1. Sr2IrGe (strontium iridium germanide) (space group Amm2, no. 38): r2SCAN (remark: metallic, and in good metals electrons carry most of the heat) electronic thermal conductivity by Wiedemann Franz at 300 K 22 W/(m K), bulk over shear modulus 2.18, longitudinal sound speed 3.42 km/s, transverse sound speed 1.82 km/s, mean sound speed 2.04 km/s, Debye temperature 200 K, minimum lattice thermal conductivity 0.43 W/(m K)
2. Ir-Cu-Zn compound Ir2Cu3Zn4 (space group C2/m, no. 12): r2SCAN elastic constant (C44) 72.8 GPa, elastic constant (C55) 36.8 GPa, elastic constant (C66) 87.6 GPa, elastic constant (C15) 44.8 GPa, elastic constant (C25) -17.3 GPa, elastic constant (C35) -23.4 GPa